DFT results

Task: estimate the DD-r2SCAN + one-dimensional multiphonon theory with HSE06 coupling result for a complex of As on a lattice site and F at an interstitial site in c-elemental silicon (total spin moment of 0 μB in the +2 charge state and 1 μB in the +1 charge state) (remark: one charge is never the lowest (negative U); the pair isn't bound at some charges; such values missed their lab check badly, and real capture can be far faster).
Answer: direct multiphonon capture cross-section at 300 K (hole capture at charge +1) 1.3e-18 cm²

Task: estimate the HSE result for H-for-O substitution in the TiN(001)/a-HfO₂/TiN(001) stack (1.8 Å from the outermost atomic plane of the electrode at interface 1, coordinated by 2 Hf and 1 Ti, 8.6×10¹³ cm⁻²) (remark: one site in one model; only its sign was checked against measurements).
Answer: shift of the electron barrier (positive if the effective work function rises) -0.09 eV

Task: estimate the r2SCAN+rVV10 result for a 3-atom Mn cluster on Ag(111) (unreacted with the surface) (remark: this method missed its lab check).
Answer: energy of the heaped or upright form less the flat-lying form 1.20 eV

Q: What does r2SCAN+rVV10 give for antipolar orthorhombic (Pbca) Hf0.5Zr0.5O2 with Ga on 12.5% of the cation sites and compensating vacancies on 3.12% of the O sites (clamped to the polar phase's (111) plane at +2% biaxial strain, in its own lowest orientation, one quasi-random Hf14Zr14Ga4O62 cell)?
A: The mean Bader charge of Ga is 2.00 e, the mean Bader charge of Hf is 2.72 e, the mean Bader charge of Zr is 2.69 e and the mean Bader charge of O is -1.35 e.

Task: estimate the r²SCAN result for the Ru-decorated Σ9 (114)[1-10] symmetric tilt grain boundary in fcc Ir (Ir-site substitution, solute areal density 3.19 nm⁻²) (remark: a lower structure may exist; the solute's site lies off the boundary plane).
Answer: shortest Ru-Ir distance 2.67 Å, shortest Ru-Ru distance 2.72 Å, Bader charge of the Ru solute 0.34 e and expansion normal to the boundary, relative to the clean one -0.02 Å

Q: What does rev-vdW-DF2 give for the band of the Si-O stretch of OH bonded to Si (mixed with the motion of the slab's own bonds; the higher in wavenumber of 2 such; 3 modes per cell) at the reacting site after the step O-MoCl4* + BEt3 → O-MoEtCl3* + BEt2Cl (earlier: MoCl5 binds at O-H and loses Cl as HCl) on SiO₂(101) (α-cristobalite, 4.9 single silanols/nm²) (cell covering 1.6 square nanometres) (remark: not checked against measurements; the product may have lower forms)?
A: The infrared intensity (per cell, field normal to the surface) is 12 km/mol.

Q: What does harmonic transition-state theory on rev-vdW-DF2 give for the reaction Ti(N(CH3)2)2Cl2* → Ti(N(CH3)2)Cl2* + N(CH3)2* on Si-terminated C54-TiSi2(111) precovered with 7.3 CH3 per nm² (1.36 nm² cell) (remark: this method missed its lab check on clean surfaces' barriers; the layer has a lower arrangement that the search missed; the surface itself rearranges; counts from the reactant's rearranged layer; the top may be too high, as its layer is in a higher form than the reactant's; may include a further rebuilding of the surface; a lower path, on which other bonds change too, may exist; may be too fast, as any rise to the separated fragments isn't counted)?
A: The log10 of the reaction probability per collision from the gas (300 °C, if the layer doesn't block it) is -34.1.

Task: estimate the r²SCAN result for a Zn atom (bonded to 4 O; 3.34 Å from the defect) at an O vacancy holding one H (charge -1; as H on metal; the missing O was bonded to 1 Ga and 3 Zn; nearest metals Zn at 1.8 Å, Zn at 1.9 Å, Ga at 2.3 Å, Zn at 2.4 Å and Zn at 3.3 Å) in amorphous Ga-Zn mixed oxide with a molar Ga-to-Zn ratio of 1:2 (remark: such values missed their lab check; a learned potential made the glass; metals trap two of the electrons, and in HSE06 such forms are almost never as stable as charge +1; includes a lasting rearrangement of the glass).
Answer: quadrupole coupling C_Q of ⁶⁷Zn -18.5 MHz and field-gradient asymmetry η 0.51